Simulation summary

V_O near the a-SiO2/β-Ga2O3(010) interface, 0.8 Å into the β-Ga2O3 from interface 1, total charge +1, reaction: H in the O vacancy → the vacancy + H on a nearby anion | HSE06 (remark: one path at one site in one model; may include a change elsewhere in the stack; the products have a lower arrangement; not checked against measurements) | E_TS − E_FS 1.04 eV | ΔE_rxn 0.70 eV
Co(0001) at a terrace loading of 7.1 Cl/nm², etch step *CoCl + *Cl → CoCl2(g) (the Co is an adatom, and takes Cl from the terrace), 0.84 nm^2 surface supercell | rev-vdW-DF2//r2SCAN+rVV10 (remark: not checked against measurements; the product is barely a minimum) | E_TS − E_products(ads) 0.00 eV